{"compound": "gas-phase dissociative electron attachment e⁻ + Cu(OH)(iPr-amd) → Cu(OH)⁻ + iPr-amd", "system": "iPr-amd: N,N'-diisopropylacetamidinato", "method": "r²SCAN-D4//ωB97X-D3(BJ)", "remark": "not checked against measurements", "0 K thermochemical threshold energy [eV]": 1.91}
{"compound": "reaction Ni(iPr-dad)2(g) + 1/2 CH3OH(g) + 12 O2(g) → Ni(s) + 12 CO2(g) + 4 HCN(g) + 1/2 CO(g) + 15 H2(g)", "system": "iPr-dad: 1,4-diisopropyl-1,4-diazabutadiene", "method": "r²SCAN+rVV10//rev-vdW-DF2", "remark": "this method missed its lab check, putting depositions too far uphill", "reaction energy (electronic) [eV]": -34.36, "ΔG at 200 °C with each gas at 1 bar [eV]": -48.55, "ΔG at 300 °C with each gas at 1 bar [eV]": -50.89, "ΔG at 400 °C with each gas at 1 bar [eV]": -53.26}